Simulation summary

* CsIr4Al3Ge (001) surface (#129): r²SCAN+rVV10 surface energy σ 0.12 J/m²
* CuZn2AlSe4 (101) surface (#121): r2SCAN surface energy σ 0.51 J/m²
* Ti2MoFe (110) surface (#225): r2SCAN surface energy σ 2.30 J/m²
* NiPbBi2 (101) surface (#62), no spin: PBEsol surface energy σ 0.27 J/m²
* Rb2Si4O9 (11-22) surface (#176): r2SCAN (remark: perhaps lowered by a distortion) surface energy σ 1.38 J/m²
* Ti2BN (10-2) surface (#11): r2SCAN surface energy σ 2.42 J/m²
* Sr2BiGaS5 (Pnma), (210) surface: r²SCAN+rVV10 surface energy σ 0.49 J/m²
* Be4GeAs4 (P-43m), (110) surface: r2SCAN (remark: perhaps lowered by a distortion) surface energy σ 0.58 J/m²
* CsRbSi4O9 (12-30) surface (#173): r2SCAN surface energy σ 1.30 J/m²
* FeNb2O3 (221) surface (#123): PBEsol surface energy σ 1.80 J/m²
* Ta3MoNi2N (211) surface (#227), no spin: r2SCAN surface energy σ 3.02 J/m²
* BaSrTi2O6 (BST50) (#225), (211) surface: r2SCAN surface energy σ 1.08 J/m²